Simulation summary

At the DFT (PBEsol) level, L12 PdNi3 shows a softest optical mode frequency at q = 0 (negative if unstable) of 170.5 cm^-1.

At the DFT (PBE) level, AgLi3Cl3Br (space group I4mm, tetragonal) (uniaxial strain ε = +2% along [110]) shows a softest optical mode frequency at q = 0 (negative if unstable) of 43.77 cm^-1 and a mean high-frequency relative permittivity of 3.381.